InLi$_3$O$_2$ in R$\bar{3}$m, 7.5 GPa | PET-OMat-S (machine-learned potential) | mean atomic volume: 13.7 Å³/atom
ZnSn$_3$O$_4$ in P4mm, 1 GPa | PBE0@PBE | calculated energy band gap: 2.13 eV